Crystal & Space group & Case & measured & Functional & Remark & Result \\
\hline
Ga3Al3Sb2PAs3 & Cm & +3% axial strain in the [100] direction & - & evGW0@PBEsol & - & calculated Eg (direct) 1.597 eV \\
C2H6N10O2 & P-1 & - & - & evGW0@r2SCAN & - & calculated Eg (direct) 6.402 eV \\
beryllium zinc telluride BeZnTe2 & P-4m2 & +1.5% (001) biaxial strain & - & DFT (PBEsol) & - & calculated Eg (direct) 1.931 eV \\
gallium copper silver oxide Ga2CuAgO4 & P-6m2 & - & - & EV93 & - & calculated Eg (direct) 1.231 eV \\
MgCd2SSe2 & Cm & - & - & SCAN & - & calculated Eg (direct) 1.731 eV \\
barium cadmium oxide BaCd3O4 & Cmmm & - & - & HSE06 hybrid DFT & doubtful & calculated Eg (direct) 1.266 eV \\
indium gallium tungsten oxide InGaWO6 & P-31c & -1.5% axial strain in the [0001] direction & - & DFT (PBEsol) & - & calculated Eg (direct) 2.710 eV \\
magnesium tin oxide MgSnO2 & Imma & - & - & rVV10 & - & calculated Eg (direct) 1.964 eV \\
strontium copper oxide SrCu2O2 & I41/amd & - & band gap 3.2 eV (p-type) & HSE06 hybrid DFT & - & calculated Eg (direct) 3.259 eV; hole eff. mass (directional harmonic avg.) 0.829 m0 \\
Pt5S5O3 & Cm & - & - & r2SCAN meta-GGA & doubtful: the gap is so narrow that the bands may be crossed or inverted & calculated Eg (direct) 0.272 eV \\
C16H24Cl2N2O4 & P-1 & +2% biaxial strain in the (001) plane, other dimensions held & - & HSE06+D3 & - & calculated Eg (direct) 2.598 eV; E_strained − E_unstrained 0.063 meV per atom; ⟨σ∥⟩ (tension positive) 0.546 GPa \\
tungsten molybdenum oxide WMoO6 & R3m & -0.5% (0001) biaxial strain & - & r2SCAN0 & - & calculated Eg (direct) 4.348 eV \\